1. amorphous SiO2 surface bearing 4.1 OH groups per nm², reaction O-H* + (O)2SiCl2* → (O)3SiCl* + HCl (later ligand exchange; following O-H* + SiCl4 → O-SiCl3* + HCl and then O-H* + O-SiCl3* → (O)2SiCl2* + HCl; the grafted Si is bonded to two O of the surface), surface cell area 1.45 nm²: r²SCAN+rVV10 (remark: not checked against measurements; may be largely strain; one patch of a glass that a learned potential made) E_rxn to fully separated products 1.07 eV, ΔE_r to the adsorbed product state, prior to desorption 0.80 eV, desorption energy of the gas-phase product 0.28 eV
2. step in which adsorbed CH3C(C)OH and adsorbed O react to give adsorbed CH3C(C)O and adsorbed OH on Ru(0001): optB88-vdW//rev-vdW-DF2 (remark: not checked against measurements) reaction energy with each species adsorbed separately 0.53 eV
3. the reaction CH3I* → CH3* + I* on Al/Co-terminated CoAl(110): optB88-vdW//rev-vdW-DF2 (remark: not checked against measurements) reaction energy with each species adsorbed separately -1.59 eV
4. clean Si(100)-p(2×2) with buckled dimers, etch step (*Si)2(*SiF)SiF → (*Si)2SiF2 + *Si (F moving from its neighbour; once the site has reacted with 1 F2), surface unit cell of 1.18 nm²: r²SCAN+rVV10 (remark: not checked against measurements; other bonds change too) reaction energy (to the product, at the best site found) 1.46 eV
5. decomposition of surface-bound NH3 to surface-bound NH2 and H on Mo(110) with 1.7 coadsorbed (CH3)3CN per nm², 1.75 nm² surface supercell: rev-vdW-DF2 (remark: not checked against measurements) reaction energy with each species adsorbed separately -0.99 eV
6. the reaction CHCHC* → CCHC* + H* on Rh(111) precovered with 7.9 O per nm², 1.01 nm² cell: r²SCAN+rVV10//rev-vdW-DF2 (remark: not checked against measurements; the layer rearranges into a higher form than its reference, and a lower one may exist; the search may have missed a lower arrangement of the layer; the slab's lower magnetic state isn't used) reaction energy with each species adsorbed separately 0.56 eV
7. W(110) with 5.3×10¹⁴ cm⁻² Cl adsorbed on the terrace, etch step *WCl3 + *Cl → WCl4(g) (the W is an adatom, and takes Cl from the terrace), surface unit cell of 1.13 nm²: r²SCAN+rVV10 (remark: not checked against measurements; a structure isn't fully relaxed) reaction energy to the adsorbed product in its most stable configuration found -0.02 eV
8. conversion of SiH4* + Cl* to SiH3* + HCl* on the Si termination of C49-TiSi2(021) (cell axes a < c < b): RPBE//rev-vdW-DF2 (remark: not checked against measurements) reaction energy with each species adsorbed separately 0.27 eV
9. amorphous Si:H at 10 at.% H concentration (cell composition H12Si108), reaction Si-H + H2 → Si-H + H2 of one molecule with one Si-H bond, at one representative 1.5 Å bond, attacked Si with bond lengths Si–H 1.50 Å and Si–Si 2.33, 2.35 and 2.48 Å, leaving H bonded to 1 Si: PBE0-D3(BJ) on r²SCAN+rVV10 geometries (remark: the same calculation in r2SCAN+rVV10 missed its lab check on reaction energies; a learned potential made the glass; some cells of the glass have a lower form; an exchange, so it measures only a rearrangement of the glass) reaction energy (relative to the gas-phase molecule and pristine glass, by-product in the gas phase, negative if exothermic) 0.00 eV
10. reaction CH3CH2CH* → CH3CH2C* + H* on Si-terminated ZrSi2(021) (axes c < a < b): optB88-vdW//rev-vdW-DF2 (remark: not checked against measurements) reaction energy with each species adsorbed separately -0.25 eV
11. surface step NH3* + Cl* → NH2* + HCl* on the Ni/Si-terminated (111) face of NiSi: optB88-vdW//rev-vdW-DF2 (remark: not checked against measurements) reaction energy with each species adsorbed separately 1.36 eV
12. the reaction cyclo[CH2CHCHCHCHCH]* → C6H6* + H* on Si-terminated tetragonal MoSi2(112): r²SCAN+rVV10//rev-vdW-DF2 (remark: not checked against measurements) reaction energy with each species adsorbed separately -0.26 eV